* fluorite-type BaF2, initial space group C2/m: DFT-LDA (remark: doubtful: it includes the strain energy of another functional's geometry) ΔE vs. fluorite phase -0.08 meV/atom